Computed values

compound  symmetry  case  theory  remark  result  experiment
L10 HgPd  -  spin-orbit: if heavy  the Boltzmann equation for a metal (on r²SCAN's electron-phonon coupling, with PBEsol's spin-orbit correction)  -  intrinsic (phonon-limited) resistivity ρe-ph at T = 300 K (r²SCAN plus SOC correction, if any) 4.45 micro-ohm cm; electron-phonon resistivity at 300 K along the direction of highest conductivity 3.06 micro-ohm cm; resistivity anisotropy ρ_max/ρ_min 1.89; electron MFP at 300 K (r²SCAN, incl. SOC correction if any) 30.1 nm; τ_Drude (300 K, r2SCAN, SOC-corrected where applicable) 25.6 fs; r2SCAN square-wire resistivity ρ (w = 8 nm, T = 300 K, any SOC correction included) 16.3 micro-ohm cm  -
Al3CuK2Te6  No. 15  temperature: 300  r²SCAN  -  r2SCAN Boltzmann-transport lattice thermal conductivity κl along the best-conducting direction at 300 K 0.43 W m⁻¹ K⁻¹; mean κ_lat at 300 K with no phonon–isotope scattering (r2SCAN phonon BTE) 0.35 W m⁻¹ K⁻¹; four-phonon scattering rate of heat-carrying phonons normalized to their total rate at 300 K (Boltzmann equation, r2SCAN functional) 26.5 %; Λ at κ_cum/κL = 0.5 (r2SCAN phonon BTE, 300 K) 1.4 nm; aa component of the lattice thermal conductivity tensor at 300 K (BTE with r2SCAN force constants) 0.43 W m⁻¹ K⁻¹; lattice thermal cond. κ_latt ∥ b (T = 300 K, r2SCAN, Boltzmann eq.) 0.40 W m⁻¹ K⁻¹  -
Ga2Cu2SeS3  No. 5  -  HSE06  -  electron complexity factor (HSE06) 0.9; HSE06 electron effective mass along the lightest direction 0.18 m0; HSE06 electron effective mass along the heaviest direction 0.19 m0; smallest HSE06-calculated vertical energy difference between the electron band and the next band near the CB edge 1 eV; assured HSE06 conduction-band complexity factor 0.9; assured electron density-of-states effective mass (HSE06) 0.18 m0  -
Au4AgI4Br  No. 24  -  HSEsol  -  calculated minimum direct energy gap 2.53 eV; calculated density 6.54 g/cm3  -
Zn2BaSb2  No. 62  (102) surface  r²SCAN+rVV10  perhaps lowered by a distortion  surface energy σ 0.7 J/m^2  -
α-HgS  P3121  (01-11) surface  r²SCAN  -  surface energy σ 0.3 J/m^2  -
ScHS  No. 109  -  r²SCAN  -  bulk modulus B0 112 GPa  -
CuCs3SiTe4  No. 14  -  r²SCAN  -  bulk modulus B0 11 GPa  -
hexagonal NiTe  -  -  r²SCAN  -  bulk modulus B0 53 GPa  bulk modulus = 103 GPa
Al5CN4  R3m  -  r²SCAN  the magnetic order is undecided  largest site-resolved magnetic moment 0.26 μ_B; saturation magnetic polarisation Js 0.04 T; abs(P(EF)) 2 %; ferromagnetic stabilization energy relative to the lowest competing magnetic order 0.0 meV per magnetic atom  -
SiO4Se  No. 12  -  HSE06  -  calculated minimum direct energy gap 5.78 eV  -
ReCa3N3  No. 63  -  r²SCAN, from the Fermi surface  -  average plasma frequency ωp 1.60 eV  -
CuNa2Sb  No. 63  -  r²SCAN+rVV10  -  E_f -0.4 eV/atom  -
Ag3CsS2  No. 164  temperature: 900, bands: hse06, carriers: holes, doping: 19  perturbation theory (r²SCAN)  -  electronic contribution to the dielectric constant as entered in AMSET 4.3  -
Ga2Sr3As4  No. 15  -  r²SCANh  -  static dielectric constant ε0 17  -
Ca2GeS4  Pnma  -  Boltzmann equation in r²SCAN+rVV10  -  relative coherence contribution to the lattice thermal conductivity at 300 K (BTE, r2SCAN) 8.24 %; lattice thermal conductivity anisotropy κ_max/κ_min at 300 K (dispersion-corrected r2SCAN) 1.9; lowest directional κL at 300 K (r2SCAN+vdW) 2.59 W m⁻¹ K⁻¹; average frequency-normalised phonon broadening at 300 K from r2SCAN including dispersion interactions 1.6 %; average lattice thermal conductivity at 300 K from the Boltzmann transport equation with r2SCAN 3.84 W m⁻¹ K⁻¹  -
Bi2Li2O5  No. 12  -  r²SCAN  -  magnetic moment per atom 0.0 μB per atom  -
Zn2CuNi2Lu  No. 65  -  r²SCAN  -  magnetic moment per atom 0.0 μB per atom  -
ZrSn2O6  P42/mnm  -  DD-RSH-CAM with spin-orbit coupling  -  calculated electronic band gap 5.5 eV  -
TaCs3Sb8  No. 5  -  r²SCAN+rVV10  -  calculated density 4.76 g/cm3; energy above the convex hull of competing phases 87 meV/atom; crystal binding energy relative to isolated atoms 3.05 eV/atom  -
Cr3Fe2Ag3Li4O16  No. 8  -  r²SCAN+U  -  mean atomic volume 11 Å3/atom  -
In2HgSe4  No. 121  -  r²SCAN  -  bulk modulus B0 32 GPa  -
Be3Ni4Si2  No. 166  -  GGA-PBEsol  -  E_f -0.5 eV/atom  -
Ti2Nb2C3Br2  P-3m1  -  vdW-DF3-opt2  -  magnetic moment per atom 0.0 μB per atom  -
TcMo2VU8  No. 44  -  r²SCAN+rVV10  -  bulk modulus B0 195 GPa  -
NbBO4  No. 88  -  r²SCAN with the gap of HSE06, with independent particles  -  largest principal refractive index in the long-wavelength limit 2.40; single-oscillator energy E0 7.5 eV  -
Sn4Hf2Ca  No. 139  -  r²SCAN  -  G-modulus 22 GPa; tensile modulus 59 GPa  -
Al5Zn  No. 194  -  r²SCAN  -  width of the hyperbolic energy window 0.00 eV; C* 0.0; lightness in CIE L*a*b* colour space 96; colour coordinate a* 0.00; b* value 0.0; minimum principal-axis plasma energy ħω_p,min 9.02 eV  -
AlTiB2O6  No. 13  -  r²SCAN+U, Reuss's bound at 300 K  -  KR (300 K, r2SCAN+U) 192.7 GPa  -
InPF6  No. 148  gap: G0W0  the Bethe-Salpeter equation (on r²SCAN's bands)  -  lowest singlet exciton binding energy from the Bethe–Salpeter equation 1.396 eV; energy offset ΔE of the lowest optically bright exciton from the lowest singlet state 0.000 meV; E(first non-dark singlet) − E(S1) 0.000 meV; total oscillator strength of the first bright excitonic transition 12.32 per nm³; oscillator strength of the first bright exciton along its strongest polarization direction 18.5 per nm³; E(S1) − E(T1) 2130.6 meV  -
GaSi3Se  P-3m1  -  r²SCAN+rVV10  -  G-modulus 33 GPa; tensile modulus 81 GPa  -
Th6K7F31  No. 146  (11-20) surface  r²SCAN  -  surface energy σ 0.4 J/m^2  -